| formula | symmetry | system | theory | calculated maximum bandgap in the neighbourhood of the Fermi energy [eV] | calculated gap between the highest occupied and lowest unoccupied levels [eV] | measured |
|---|---|---|---|---|---|---|
| ordered Mg0.6Zn0.4O | C2/m | point defect V(O)^0 (next to 2 Mg and 4 Zn), 30-atom supercell | HSEsol | 2.853 | 2.853 | - |
| TiSi2O6 | C222 | neutral Si vacancy, 36-atom cell | RPBE | 2.579 | 2.579 | - |
| ordered In0.5Al0.5N | Pmc21 | point defect Al(In)^0, 32-atom supercell | HSE06@PBE | 2.411 | 2.411 | In0.5Al0.5N (alloy, wurtzite, P63mc): optical gap 2.56 eV (film, sputtered on sapphire, degenerate n-type 10^20-10^21 cm-3, Burstein-Moss shifted) |
| Be5O4S | R3m | point defect V(Be)^0 (site 1 of 5), 40-atom supercell | LDA | 1.329 | 0.000 | - |
| MnS | R-3m | neutral S interstitial, 28-atom cell | PBEsol | 0.293 | 0.293 | - |
| ordered WS1.5Se0.5 | P3m1 | - | PBE+D3(BJ) | 0.815 | 0.815 | - |
| InO4ScZn | R3m | point defect In(Zn)^0, 49-atom supercell | LDA | 1.716 | 0.000 | - |
| GeS | - | neutral Ge-on-S antisite in a sheet, 32-atom cell | PBE+D3 | 0.781 | 0.781 | - |